DFT results

Σ9 (110) twist grain boundary in fcc Ir; PBEsol + Landauer transport (remark: the same calculation in r2SCAN missed its lab check); resistance-area product: 0.539 fΩ m²; mean electron reflectance: 52.2 %; G/A (Landauer): 0.9700 ×10¹⁵ S/m²